PBEsol run on α-Co₂Si finished: average DOS within approximately ±0.4 eV of the Fermi level = 0.967 states/eV per atom, spin polarization ratio near the Fermi energy = -4.94 %, maximum site-projected spin moment = 0.287 μ_B
rVV10 run on GeBi₂Ga₂Te₇ (P3̄m1) finished: average DOS within approximately ±0.4 eV of the Fermi level = 0.374 states/eV per atom, elastic stiffness coefficient c11 = 46.11 GPa, elastic stiffness coefficient c12 = 39.73 GPa, elastic stiffness coefficient c13 = 24.00 GPa, elastic stiffness coefficient c33 = 40.08 GPa, elastic stiffness coefficient c44 = 5.15 GPa
PBEsol run on Hf₅CuSn₃ (P6₃/mcm), +1.2% strain applied along the [0001] axis finished: average DOS within approximately ±0.4 eV of the Fermi level = 0.716 states/eV per atom, strain-induced change in total energy = 1.808 meV per atom, tension-positive uniaxial stress = 2.503 GPa
PBEsol run on α-MnTe (P63/mmc), spins alternating (10-10) planes finished: average DOS within approximately ±0.4 eV of the Fermi level = 0.510 states/eV per atom, maximum site-projected spin moment = 4.169 μ_B, E − E_FM (FM-initialized reference) = -32.69 meV per Mn atom [experiment: MnTe (NiAs type, P63/mmc): ordered moment = 5 μB (for Mn)]